Computed values

Within r2SCAN on r2SCAN+rVV10 geometries, a surface Ru atom (bonded to O and 9 Ru, and to Si of the adsorbate; 1.1 Å below the adsorbate-free surface's top heavy atom) beside the adsorbed product of the step Si2Cl6 → SiCl3* + SiCl3* (SiCl3 = trichlorosilyl) on Ru(0001) with a quarter monolayer of atomic oxygen adsorbed at hcp hollows in a (2×2) arrangement (coverage 0.99 per nm²) (remark: the product may have lower forms) is found to have a Bader charge of Ru (ground state) of -0.11 e and a Bader charge of Ru (with the core hole, counting its charge) of -0.41 e. Arsenic incorporated on the zinc sublattice (As_Zn) in B4 zinc oxide (net spin 1 μB at charge +2 and 0 μB at charge +1) was studied in HSE06 + one-dimensional multiphonon theory (remark: one charge is never the lowest (negative U); one vibration describes it poorly; near or past the s-wave limit, so it only shows fast capture; such values missed their lab check badly, and real capture can be far faster), where its direct multiphonon capture cross-section at 300 K (electron capture at charge +2) equals 1.2e-11 cm², its direct multiphonon capture cross-section at 150 K (electron capture at charge +2) equals 2.6e-11 cm², its direct multiphonon capture cross-section at 450 K (electron capture at charge +2) equals 7.6e-12 cm², its direct multiphonon capture coefficient at 300 K (electron capture at charge +2) equals 0.00029 cm³/s and its activation energy of the capture cross-section near 300 K (electron capture at charge +2) equals -0.03 eV. The aluminum-vacancy pair (Al_C–V_C) in diamond (carbon) (net spin 1 μB at charge -2 and 0 μB at charge -3) was studied in HSE (remark: an unsure charge correction; such energies were too low in their lab check), where its vertical emission energy if radiative (electron capture at charge -2) equals 1.55 eV, its vertical photoionization energy (electron release from charge -3) equals 1.66 eV, its vertical emission energy if radiative (hole capture at charge -3) equals 3.64 eV and its vertical photoionization energy (hole release from charge -2) equals 3.75 eV. The etch step *OH + *OH → *O + H2O(g) (H2O forming from OH and a neighbouring OH; once the site has reacted with 2 HF) on bare monoclinic ZrO2(-111) (1.33 nm² cell) was studied in rev-vdW-DF2//r2SCAN+rVV10 (remark: not checked against measurements; the initial surface may have a lower form), where its activation barrier equals 1.46 eV and its reverse barrier (from the adsorbed products) equals 0.54 eV. Within r2SCAN+rVV10//rev-vdW-DF2, Ti(cyclo[CCHCHCHCH]) on the mixed Si/Ti-terminated Ti5Si3(0001) surface (remark: the same calculation in rev-vdW-DF2 missed its lab check; run without spin, with rev-vdW-DF2's change with spin added; the program warned about an electronic state) is found to have a formation energy (against Ti(s), CH4(g) and H2(g)) of 4.47 eV. Within PBE0-D4//rev-vdW-DF2, solid Mg2(C8H11N2)2(tBu)2 (C8H11N2 has SMILES CC(C)N=Cc1ccc[n-]1) (molecular crystal, space group P-1, 1 formula unit per primitive cell) (remark: the same calculation in rev-vdW-DF2 missed its lab check on differences between like compounds; melting and decomposition are ignored; this method overstates metal-organics' vapor pressures, on average over tenfold) is found to have a log10 of the vapor pressure in Pa (25 °C) of -4.3, a log10 of the vapor pressure in Pa (125 °C) of 1.6, a log10 of the vapor pressure in Pa (175 °C) of 3.6, a log10 of the vapor pressure in Pa (225 °C) of 5.2 and a sublimation temperature at a vapor pressure of 1 Torr of 410 K. an isolated Mg adatom at a close-packed step edge of V(110) was studied in transition-state theory on PBEsol (remark: the same calculation in r2SCAN+rVV10 missed its lab check on barriers; the search for paths was incomplete; a saddle lies slightly off the traced path; only a scale, as the barrier is under 3 kT), where its rate per path of hopping along the step's foot (100 °C) equals 1.7e+11 s⁻¹, its rate per path of hopping along the step's foot (250 °C) equals 3.6e+11 s⁻¹ and its rate per path of hopping along the step's foot (400 °C) equals 5.6e+11 s⁻¹. Cr_i migration in nickel monosilicide [Pnma] (axes b < a < c) was studied in RPBE on r2SCAN geometries, where its magnetic moment of Cr (at the transition state) equals 2.14 μB. Within DD-PBE0 on HSE06 geometries, Mn on Al's site in wurtzite AlN [P63mc] (charge +2, spin 1, about C3v symmetry, nucleus: N with 1 Mn at 1.80 Å and 3 Al at 1.98 to 2.00 Å, 1.8 Å from the atom with the most spin, mean of 3 alike) is found to have an isotropic ¹⁴N hyperfine coupling a of -3.15 MHz, an axial ¹⁴N hyperfine coupling b (A∥ = a + 2b) of -2.63 MHz, a quadrupole coupling eQVzz/h of ¹⁴N of 1.96 MHz and a net spin on the atom (in its Voronoi cell) of -0.058 electrons. The phosphorus-yttrium pair (P_Si–Y_Hf) in hafnium silicate [I4_1/amd] (charge +1, spin 1/2, about Cs symmetry, nucleus: Hf with 8 O at 2.05 to 2.27 Å, 2.25 Å from the atom with the most spin) was studied in DD-PBE0 on HSE06 geometries, where its net spin on the atom (in its Voronoi cell) equals -0.009 electrons. Hf at the Σ17 (530)[001] symmetric tilt grain boundary in bcc Mo (one solute atom per 0.87 nm²) was studied in r²SCAN (remark: not checked against measurements), where its free-surface segregation energy from a substitutional site in bulk Mo (negative if bound) (solute left where the cleavage finds it) equals -0.52 eV. Rhenium incorporated on the silicon sublattice (Re_Si) in palladium silicide [P-62m] (the lowest of the inequivalent sites) was studied in r²SCAN (remark: not checked against measurements), where its solution energy (against bulk Re and bulk Si) equals 4.30 eV. The band of the Hf-S stretch of SH bonded to Hf (mixed with the torsion of SH bonded to Hf; one mode per cell) at the reacting site after the step O-HfBr3* + H2S → O-HfBr2(SH)* + HBr (earlier: HfBr4 binds at O-H and loses Br as HBr) on SiO2(101) (α-cristobalite, 4.9 single silanols/nm²) (1.6 nm² cell) was studied in rev-vdW-DF2 (remark: not checked against measurements; the product may have lower forms; less sure, as it couples to atoms that were held), where its infrared intensity (per cell, field normal to the surface) equals 0.0 km/mol. Within HSE, O vacancy near the amorphous HfO2/amorphous In2O3 interface (5.4 Å into the amorphous HfO2 from interface 1, at a site bonded to 2 Hf) (remark: one site in one model; one charge is only metastable; a nearby site is lower; a lower state of another sort isn't counted; not converged with the cell's size; a lower structure may be missing; this method missed its lab check) is found to have a transition level above valence band of amorphous In2O3 (+2/+1) of 3.68 eV, a transition level below conduction band of amorphous In2O3 (+2/+1) of -1.65 eV, a transition level above valence band of amorphous HfO2 (+2/+1) of 3.94 eV, a transition level below conduction band of amorphous HfO2 (+2/+1) of 1.61 eV, a transition level above valence band of amorphous In2O3 (+2/0) of 3.33 eV and a transition level below conduction band of amorphous In2O3 (+2/0) of -1.29 eV. gaseous BMe2Et (name: ethyldimethylborane) was studied in G0W0@ωB97X-D3(BJ)//ωB97X-D3(BJ) (remark: not checked against measurements), where its binding energy of occupied level 11 (counted from the highest, with levels of like energy grouped) equals 20.3 eV, its binding energy of occupied level 12 (counted from the highest, with levels of like energy grouped) equals 22.0 eV, its binding energy of occupied level 13 (counted from the highest, with levels of like energy grouped) equals 22.8 eV and its binding energy of occupied level 14 (counted from the highest, with levels of like energy grouped) equals 24.1 eV. the reaction CH3CHCHC* → CH2CHCHC* + H* on Rh(100) was studied in r2SCAN+rVV10//rev-vdW-DF2 (remark: not checked against measurements), where its reaction energy (each species adsorbed separately) equals -0.30 eV. A C atom (in C2H4; bonded to 2 H and C, and to 2 Ta of the surface; one of 2 alike) of the adsorbed product of the step Et* → CH2=CH2* + H* (earlier: Et is adsorbed alone) on bare Ta(110) (coverage 0.81 per nm²) was studied in r2SCAN ΔSCF on r2SCAN+rVV10 geometries (remark: not checked against measurements; the product may have lower forms), where its core-level C 1s binding-energy shift (relative to C bonded to 3 H and C in gaseous C2H6, after adding the adsorbate-free surface's work function) equals -1.76 eV, its initial-state part of the C 1s shift (relative to C bonded to 3 H and C in gaseous C2H6, after adding the adsorbate-free surface's work function) equals 2.11 eV and its final-state (screening) part of the C 1s shift (relative to C bonded to 3 H and C in gaseous C2H6, after adding the adsorbate-free surface's work function) equals -3.87 eV. Within HSE, the lanthanum-silicon pair (La_Hf–Si_Hf) in monoclinic hafnium oxide (charge 0, spin 1/2, about C1 symmetry, nucleus: La with 7 O at 2.22 to 2.60 Å, part of the defect, 4.41 Å from the atom with the most spin) (remark: a lower, rearranged state exists; the isotropic part lacks core polarization) is found to have a principal ¹³⁹La hyperfine value (smallest in size) of 26.0 MHz, a principal ¹³⁹La hyperfine value (middle in size) of 26.4 MHz and a principal ¹³⁹La hyperfine value (largest in size) of 55.1 MHz. Within r2SCAN on r2SCAN+rVV10 geometries, an N atom (in C4H12N2Ti; bonded to 2 C and Ti) of the adsorbed product of the step Ti(NMe2)3* → Ti(NMe2)2* + NMe2* (earlier: Ti(NMe2)4 dissociates at its bond to NMe2) on bare W(110) slab (coverage 0.88 per nm²) (remark: the product may have lower forms; the hole is probably overscreened in this small cell) is found to have a Bader charge of N (with the core hole, counting its charge) of -1.19 e and an adsorbate's gain of Bader electrons with the core hole (which overstates the charge transfer) of 0.80. the decomposition of surface-bound CH3N(CH3)CH2CHNCH to surface-bound N(CH3)2 and CH2CHNCH on aluminum-terminated NiAl(100) was studied in harmonic transition-state theory on rev-vdW-DF2 (remark: this method missed its lab check on barriers), where its log10 of the forward rate constant in s⁻¹ (200 °C) equals 6.1, its log10 of the forward rate constant in s⁻¹ (300 °C) equals 7.5, its log10 of the forward rate constant in s⁻¹ (400 °C) equals 8.5 and its log10 of the backward rate constant in s⁻¹ (300 °C, per site at unit coverages) equals 0.8. Within G₀W₀@r2SCAN + r2SCAN relaxation energies, interstitial Pd in ceria (CeO2) [Fm-3m] (remark: a lower state may be missing; less sure for a partly filled d or f shell; r2SCAN misplaces the host's 4f levels; a charge may not be stable; the host's gap may be too narrow; a doubtful quasiparticle; not converged with the cell's size; not checked against measurements) is found to have a transition level above valence band (+1/0) of 2.54 eV and a transition level above valence band (0/-1) of 3.07 eV. the aqueous cleavage of the Si-Si bond of SiH2(SiH3)-SiH3 (a cluster model of silicon) by HF2⁻ (2 further explicit waters, etchant at 1 mol/L, associative path) was studied in ωB97M-V/C-PCM//B3LYP-D4 (remark: this method missed its lab check), where its Gibbs energy barrier at 25 °C (largest rise from the reactants or any minimum reached first) equals 97.2 kJ/mol and its log10 of the Eyring rate per bond in s⁻¹ (25 °C, 1 mol/L of etchant) equals -4.2. Within r2SCAN-D4//ωB97X-D3(BJ) (ωB97X-V for some structures), the reactant complex of the gas-phase ligand exchange MoO2(acac)2 + AlCl3 → MoO2(acac)Cl + Al(acac)Cl2 (singlet; acac: acetylacetonate) (remark: not checked against measurements) is found to have an enthalpy at 298 K relative to the separated reactants of -187.1 kJ/mol. Sn5Cu6 [C2/c] (η′-phase structure, axes b < c < a, β = 98°, in shear on (110) along [-110], other stresses relaxed) was studied in r²SCAN, where its strain energy (at 19.2% shear strain) equals 76.7 meV/atom, its strain energy (at 21% shear strain) equals 88.9 meV/atom and its strain energy (at 24.5% shear strain) equals 106.8 meV/atom.